First-principles data

[optB88-vdW] Hf3Si2 in P4/mbm, #127, neutral Hf interstitial (Hf_i), 30-site supercell, μ_Hf at the Hf-rich limit (remark: doubtful: it includes the strain energy of another functional's geometry): E_f = 5.68 eV